3C-SiC [F-43m], Sn on C's site, charge +2, 2 unpaired electrons, no free-carrier scattering, 1e20 defects/cm³
functional: HSE06 (partly with r2SCAN force constants) + T-matrix and Boltzmann transport
remark: the same calculation in r2SCAN missed its lab check on dopants that give free carriers; leaves out scattering by the defect's spin or reorientation; may not be converged in the phonon mesh; rough, as its electronic state depends on the k-points
lattice thermal conductivity κ_L at 300 K in the mass-only approximation for defect scattering: 198 W/(m·K)